crystal, symmetry, system, method, remark, result
Ru-Ir compound RuIr3, Pm-3m, -, PBEsol, -, density of states within about 0.2 eV of the Fermi level 0.940 states/eV per atom; mean Fermi velocity 6.663 10⁵ m/s
Sc-Ag-Mg-Al compound Sc4Ag2MgAl, R-3m, -, OFR2, -, density of states within about 0.2 eV of the Fermi level 0.906 states/eV per atom
hafnium manganese arsenide HfMn2As2, I4/mmm, (110) plane strained biaxially by +1%, PBEsol, -, "density of states within about 0.2 eV of the Fermi level 0.851 states/eV per atom; energy relative to the unstrained cell 2.287 meV/atom; mean in-plane stress, positive in tension 2.376 GPa"
hafnium manganese antimonide HfMn2Sb2, I4/mmm, -, PBEsol, -, density of states within about 0.2 eV of the Fermi level 0.653 states/eV per atom; spin polarisation near the Fermi level -11.45 %; largest spin moment on one atom 2.870 μB
Mg-La-Hf compound Mg3LaHf2, P4/mmm, -, r²SCAN, doubtful, density of states within about 0.2 eV of the Fermi level 0.936 states/eV per atom
NbS2Se4Sn2, C2/m, -, r2SCAN+rVV10, -, density of states within about 0.2 eV of the Fermi level 0.203 states/eV per atom
S2Se4TaZr2, P3m1, -, LDA, -, density of states within about 0.2 eV of the Fermi level 0.436 states/eV per atom
Rh-Ru compound Rh4Ru, R-3m, -, r²SCAN, -, density of states within about 0.2 eV of the Fermi level 1.151 states/eV per atom